First-principles data

According to DFT-LDA, L12 TiRh3 (111) (thickness t = 8.8 Å) has a density of states within about 0.2 eV of the Fermi energy of 1.038 states/eV per atom.
At the r²SCAN level, a film, in (110) orientation, of Y4RuCu3 (approx. thickness 7 Å, Zn instead of the outermost Cu) (remark: doubtful) shows a density of states within about 0.2 eV of the Fermi energy of 0.906 states/eV per atom.